DFT results

Calculations on tetragonal Sr4Bi2Sb (I-42d) with r2SCAN+rVV10 yield an interband contribution to ε_2 at 3 eV of 8.5 and an interband contribution to ε_2 at 5 eV of 8.0. Calculations on tetragonal LaMoPO (P4/nmm) with DFT-r2SCAN yield an interband contribution to ε_2 at 0.5 eV of 6.0, an interband contribution to ε_2 at 0.75 eV of 4.7, an interband contribution to ε_2 at 1 eV of 5.4, an interband contribution to ε_2 at 1.25 eV of 5.8, an interband contribution to ε_2 at 1.5 eV of 7.1 and an interband contribution to ε_2 at 2 eV of 16.